Calculated properties

The neutral point defect Vac_{Ge} in TaVGe [P4/nmm, tetragonal] (24-site supercell) was studied in DFT-r2SCAN, where its average nearest-neighbor outward relaxation at the defect site equals -0.074 angstrom and its largest displacement magnitude among host-lattice atoms equals 0.149 angstrom. Within DFT-PBEsol, Sn substituting for As in In3AlN3As [P3m1] (1 in 4) is found to have a ΔE_sub of 1.68 eV. Zn substituting for Al in NiAl2O4 [Fd-3m] (1 in 16) was studied in DFT-r2SCAN, where its lattice parameter along the a axis equals 8.094 angstrom and its ⟨d⟩ from the doped site to its 6 NNs equals 2.093 angstrom. Within BEEF-vdW, the (001) face of YbFe4Ge2 [P42/mnm, tetragonal] (9.4 Å thick) is found to have a work function Φ of 4.32 eV. The (010) face of Ag2Cu7Al3 [Imm2, orthorhombic] (5.5 Å thick) was studied in DFT-PBEsol, where its work function Φ equals 4.48 eV. A nanosheet of GeAs2 [Pbam, orthorhombic] (2 ML) was studied in r2SCAN+D3(BJ)-ATM, where its electron effective mass m* equals 0.19 m_e. ScCr2Ga4 [I4/mmm, tetragonal] was studied in DFT-r2SCAN, where its net spin moment equals 0.20 μB per atom. The point defect W_{V} in scheelite-type YVO4 (site fraction 1/4) was studied in v2-sregTM, where its M_tot per cell equals 1.001 μB and its highest spin moment of any atom equals 0.411 μB.